Calculated properties

HSE06 predicts that SrMn₂NAs (space group No. 63) (remark: doubtful: it relaxed to a cell whose proportions differ from the given one's by over 8%) has a calculated VBM–CBM gap of 1.8 eV. r2SCAN predicts that TiPdZn₂ (space group No. 216) has a volume per atom of 14 Å³ per atom. HSE06 predicts that Ti₄Ga₃ (space group No. 191) has a D(E) averaged from about 0.2 eV below to about 0.2 eV above EF of 0.289 states/eV per atom. LDA predicts that Ti2W3 (space group R-3m) (+1% biaxial strain in the (0001) plane) has a volume per atom of 15 Å³ per atom. r2SCAN gives Na₂Pt₃Te₄ (space group No. 69) a ρ_calc of 7.768 g/cc, a mean nearest-neighbour distance of 2.781 angstrom, a cell length a of 5.727 angstrom, a unit-cell parameter b of 12.62 angstrom, a c-axis length of 13.50 angstrom and an average nearest-neighbor distance at the 15-coordinate Na site of 3.685 angstrom. r2SCAN predicts that brookite titanium dioxide (space group No. 61) has a softest optical mode frequency at q = 0 (negative if unstable) of 123.9 cm^-1, an average ε∞ of 6.361 and a n_avg (long-wavelength limit, mean over directions) of 2.522. In the lab, it shows a refractive index of 2.7 (brookite). In the lab, TiO2 (rutile, P42/mnm) shows an electronic permittivity of 7. PBEsol gives MgCdGe2P3As (space group P1) (+3% uniaxial strain along [010]) a volume per atom of 23 Å³ per atom. r2SCAN predicts that spinel CdIn2O4 (space group Fd-3m) (-2.4% biaxial strain in the (111) plane) has a calculated direct gap Eg,dir of 1.688 eV.